Pt₃S₂Te₄, nanosheet by LDA → electron affinity 4.54 eV